Calculated properties

| Crystal | Symmetry | Case | Theory | Remark | Result |
|---|---|---|---|---|---|
| interstitial O near the interface of amorphous HfO2 on amorphous InGaZn4O7 | - | 2.8 Å into the amorphous InGaZn4O7 from interface 1, bonded to 1 In + 1 O + 1 Zn at charge +1, bonded to 1 Ga + 3 Zn at charge -2 | HISS | one site in one model; the same calculation in HSE06 missed its lab check | transition level above valence band of amorphous InGaZn4O7 (+1/0) 1.29 eV |
| C$_{2}$H$_{5}$ + O → CH$_{3}$CH + OH reaction with all species adsorbed on Ir(111) | - | - | rev-vdW-DF2 | - | C-H distance in the transition state (breaking bond) 1.36 Å; H-O distance in the transition state (forming bond) 1.24 Å; magnitude of the transition state's imaginary frequency (rigid slab) 1481 cm-1; net Bader charge on the adsorbate in the transition state -0.60 e; zero-point correction to the forward barrier -0.17 eV |
| Ge_2O≡Ge dangling bond near the Ge(001)/SiO$_{2}$ interface | - | 0.6 Å into the Ge from interface 1, total charge +1, reaction: Ge-H + H on an anion → bare Ge + H2 | HSE06 | one path at one site in one model; not checked against measurements | energy of the initial state relative to the neutral dangling bond alone, H2 in the gas and a hole at the valence edge of Ge -1.08 eV |
| gallium monoarsenide | - | Ga vacancy (VGa), net spin 3 μB at charge 0 and 2 μB at charge -1 | r²SCAN | the spin is unsure; the carrier changes its orbital on the way; from an extrapolated curve; such barriers missed their lab check, and real ones can be far lower | classical capture barrier from the configuration-coordinate curves (electron capture at charge 0) 0.45 eV; Marcus capture barrier (electron capture at charge 0) 0.63 eV; classical capture barrier from the configuration-coordinate curves (hole capture at charge -1) 0.03 eV; Marcus capture barrier (hole capture at charge -1) 0.04 eV |
| bare W(110) | - | ordered monolayer of the thiol C11H24OS (R-SH → RS* + ½ H2, R = 11-hydroxyundecyl) | BEEF-vdW on rev-vdW-DF2 geometries | this kind of calculation missed its lab check | packing density with the lowest energy per molecule (out of 3.54, 4.04 and 4.72) 3.54 molecules/nm² |
| bare Pt(111) | - | one impact of a neutral 6.8 eV Xe atom, incident at 30° from the normal, on a line that passes 0.53 Å from Pt at the top and 0.58 Å from Pt 2.3 Å below the top, slab at 0 K, at the moment of the greatest force on the projectile | r2SCAN molecular dynamics | one trajectory, not a mean | force on the projectile 15.8 eV/Å; distance from the projectile to the nearest Pt atom 2.09 Å; depth of the projectile (below the host's highest atom, negative above it) -1.73 Å; kinetic energy of the projectile 1.05 eV |
| amorphous SiO$_{2}$ with 4.1 OH/nm² | - | band of the scissor of CH2 bonded to C and N (mixed with the antisymmetric deformation of CH3 bonded to C; 2 modes per cell) at the reacting site after the step O-H* + O-Hf(NEtMe)3* → (O)2Hf(NEtMe)2* + HNEtMe (earlier: Hf(NEtMe)4 binds at O-H and loses NEtMe as HNEtMe), 1.5 nm² cell | r2SCAN+rVV10 | not checked against measurements; one small patch, and a learned potential made the glass; the product may have lower forms | infrared intensity (per cell, field normal to the surface) 2.6 km/mol |
| β-gallium sesquioxide | C2/m, No. 12 | N interstitial defect (N$_{i}$) | r2SCAN with HSE06 band edges | a lower state may be missing; the host's gap may be too narrow | transition level above valence band (+1/0) 2.15 eV; transition level below conduction band (+1/0) 2.05 eV; transition level above valence band (0/-1) 3.85 eV; transition level below conduction band (0/-1) 0.35 eV |
| amorphous mixed oxide of indium, gallium and zinc in the atomic proportions 5:1:6 | - | O atom (bonded to 1 In and 3 Zn; 2.89 Å from the defect) at an O vacancy (charge +2; the missing O was bonded to 1 In, 1 Ga and 2 Zn; nearest metals In at 2.2 Å, Zn at 2.6 Å, Zn at 2.8 Å, Ga at 2.9 Å and Zn at 3.0 Å) | HSE06 on r2SCAN geometries | such values missed their lab check; a learned potential made the glass; the structure isn't a minimum in HSE06 | quadrupole coupling C_Q of ¹⁷O -1.92 MHz |
| Cl-adsorbed freestanding monolayer MoS$_{2}$ | - | coverage 0.72 per nm² | r2SCAN+rVV10 | - | deformation energy of the surface 0.02 eV; interaction energy of the deformed adsorbate and surface -0.87 eV; nonlocal dispersion term of the adsorption energy -0.12 eV; zero-point energy change on adsorption 0.01 eV; highest harmonic wavenumber of the adsorbate 147 cm-1 |
| cobalt disilicide | Fm$\bar{3}$m, No. 225 | fluorite-type structure, in biaxial tension in (111), equal strains in the plane, free along its normal | r²SCAN | - | stiffness of the softest long-wavelength acoustic wave (at 4% biaxial strain) 26.3 GPa |
| reaction 3 Ir(acac)(CO)2(g) + 5/3 Si3H8(g) → Ir3Si5(s) + 3 CH3C(O)CHCCH2(g) + 3/2 CO2(g) + 9/2 CO(g) + 20/3 H2(g) + 3/2 H2O(g) | - | acac: acetylacetonate | rev-vdW-DF2 | this method missed its lab check, putting depositions too far uphill | electronic reaction energy 1.89 eV; reaction free energy with each gas at 1 bar (200 °C) -6.76 eV; reaction free energy with each gas at 1 bar (300 °C) -8.36 eV; reaction free energy with each gas at 1 bar (400 °C) -9.98 eV |